DFT results

the scandium indium nitride Sc3InN4 in Pm-3m, No. 221 was studied in rev-vdW-DF2 (remark: doubtful: it includes the strain energy of another functional's geometry), where its E_mix (ref. ScN and InN, both Fm-3m) equals 56.71 meV atom⁻¹.